Computed values

We ran PBE0-D3(BJ)/SMD//B3LYP-D4 on the aqueous reaction HF + H4F2O3Si3 (SMILES F[Si]1(F)O[SiH2]O[SiH2]O1) → SiF3(OSiH2OSiH2OH) (undissociated species, c = 1 mol/L, pure H2O as implicit solvent only) (remark: checked against only a few measurements; the continuum hydrates HF too weakly) and found that its Gibbs free energy of reaction at 25 °C is -9.9 kJ mol⁻¹. When the CH<sub>3</sub>C(O)OOH + SiH<sub>2</sub>(GeH<sub>3</sub>)<sub>2</sub> reaction yielding CH<sub>3</sub>COOH + SiH(OH)(GeH<sub>3</sub>)<sub>2</sub> in water (undissociated species, c = 1 mol/L, pure H2O as implicit solvent only) is calculated with PBE0-D3(BJ)/SMD//B3LYP-D4 (remark: checked against only a few measurements), the Gibbs free energy of reaction at 25 °C is -396.4 kJ mol⁻¹. We ran ωB97M-V/C-PCM//B3LYP-D4 on the CH<sub>3</sub>C(O)OOH + Si(SiH<sub>3</sub>)<sub>4</sub> reaction yielding CH<sub>3</sub>COOH + Si(SiH<sub>3</sub>)<sub>3</sub>(OSiH<sub>3</sub>) in water (undissociated species, c = 1 mol/L, pure H2O as implicit solvent only) (remark: checked against only a few measurements) and found that its Gibbs free energy of reaction at 25 °C is -468.4 kJ mol⁻¹. We ran LC-ωPBE-D3(BJ)/SMD//B3LYP-D4 on the aqueous reaction H2O + [Si(OH)(BH3)(SiH3)2]⁻ → [Si(OH)2(BH3)(SiH3)]⁻ + SiH4 (undissociated species, c = 1 mol/L, pure H2O as implicit solvent only) (remark: checked against only a few measurements) and found that its Gibbs free energy of reaction at 25 °C is -88.9 kJ mol⁻¹.